* AgCuZn4 (space group C2/m): PET-OMAD-S (machine-learned potential) (remark: doubtful: it relaxed to a cell whose proportions differ from the given one's by over 8%) shear modulus (Hill average) 30.52 GPa, Young's modulus (Hill average) 83.69 GPa, Poisson's ratio (Hill average) 0.371, longitudinal speed of sound in a polycrystal 4.131 km/s, transverse speed of sound in a polycrystal 1.870 km/s, elastic Debye temperature 262.2 K
* In2Ga5PBi6 (space group R3m, #160): PET-OMAD-S (machine-learned potential) shear modulus (Hill average) 15.78 GPa, Young's modulus (Hill average) 41.87 GPa, elastic constant C11 60.40 GPa, elastic constant C12 29.09 GPa, elastic constant C13 27.22 GPa, elastic constant C33 76.44 GPa